Calculated properties

Calculations on the loss of one H atom from adsorbed CH$_{3}$C(CH$_{2}$)CH$_{2}$ to the Mo(110) surface, leaving CH$_{3}$C(CH)CH$_{2}$* and H* with harmonic transition-state theory on r2SCAN+rVV10//rev-vdW-DF2 (remark: the same calculation in rev-vdW-DF2 missed its lab check on barriers) yield a log10 of the forward rate coefficient in s⁻¹ at 200 °C of 8.6, a log10 of the forward rate coefficient in s⁻¹ at 300 °C of 9.5, a log10 of the forward rate coefficient in s⁻¹ at 400 °C of 10.1 and a common logarithm of the rate constant of the back reaction in s⁻¹ per site, at 300 °C and unit coverages of 5.0.